Simulation summary

formula; symmetry; method; volume after relaxation with a machine learning potential [Å3/atom]; E_f (MLIP energies, MLIP-relaxed geometries) [eV atom⁻¹]; formation energy with respect to competing phases, with relaxations and energies from the same ML interatomic potential [meV/atom]
Ta2RhSi2 (tantalum rhodium silicide); C2/m; the learned potential PET-MAD, at its own relaxed structure and not DFT's; 14.96; -0.688; 73
CaGa2H; P3m1; the learned potential PET-MAD, at its own relaxed structure and not DFT's; 17.18; -0.419; 100
ThIrBe intermetallic; P-62m; the learned potential PET-MAD, at its own relaxed structure and not DFT's; 19.26; -0.641; 130
ScBe2P2 (scandium beryllium phosphide); P-3m1; the learned potential PET-MAD, at its own relaxed structure and not DFT's; 14.07; -0.838; 32
KSn2; P-3m1; the learned potential PET-MAD, at its own relaxed structure and not DFT's; 36.16; -0.266; 36
Sc2BeZn2Si (scandium beryllium zinc silicide); P3m1; the learned potential PET-MAD, at its own relaxed structure and not DFT's; 16.08; -0.449; 104
Ca2IrAuAs2; P-6m2; the learned potential PET-MAD, at its own relaxed structure and not DFT's; 21.93; -0.868; 64
ZrCrB4 (zirconium chromium boride); Cmmm; the learned potential PET-OMATPES, at its own relaxed structure and not DFT's; 9.02; -0.750; -5
Li2MgIn2 intermetallic; P4/mbm; the learned potential PET-MAD, at its own relaxed structure and not DFT's; 20.80; -0.228; 85
RhH2 (rhodium hydride); P4/nmm; the learned potential PET-MAD, at its own relaxed structure and not DFT's; 6.42; 0.130; 130
Mo2TcB4C; P-6m2; the learned potential PET-MAD, at its own relaxed structure and not DFT's; 9.54; -0.356; 93
La3Ge2I3; C2/m; the learned potential PET-MAD, at its own relaxed structure and not DFT's; 33.64; -1.365; 57
Ca2CuH4 (calcium copper hydride); I4/mmm; the learned potential PET-MAD, at its own relaxed structure and not DFT's; 11.86; -0.432; 147
Mg2Ga2N; P-3m1; the learned potential PET-MAD, at its own relaxed structure and not DFT's; 16.75; -0.393; 120
ThIrAu; I4/mmm; the learned potential PET-MAD, at its own relaxed structure and not DFT's; 21.26; -0.820; 45
CsLa2Zn4I2 (cesium lanthanum zinc iodide); I4/mmm; the learned potential PET-MAD, at its own relaxed structure and not DFT's; 28.63; -0.825; 114
BaTe3 (barium telluride); Cmcm; the learned potential PET-MAD, at its own relaxed structure and not DFT's; 38.63; -0.911; 187
Th2Pb intermetallic; I4/mcm; the learned potential PET-MAD, at its own relaxed structure and not DFT's; 31.50; -0.408; 15
Th2CuSi3 (thorium copper silicide); P-6m2; the learned potential PET-MAD, at its own relaxed structure and not DFT's; 20.17; -0.714; 38
SrMgGaN; Cmcm; the learned potential PET-MAD, at its own relaxed structure and not DFT's; 19.92; -0.703; 80
Sr2AgGaI (strontium silver gallium iodide); R3m; the learned potential PET-MAD, at its own relaxed structure and not DFT's; 32.11; -0.954; -17
RhPdPbSb (rhodium palladium lead antimonide); P3m1; the learned potential PET-MAD, at its own relaxed structure and not DFT's; 20.61; -0.354; 47
SrPbI; P4/nmm; the learned potential PET-MAD, at its own relaxed structure and not DFT's; 35.81; -1.202; 54
Ca2AlSiH2; R3m; the learned potential PET-MAD, at its own relaxed structure and not DFT's; 18.58; -0.486; 76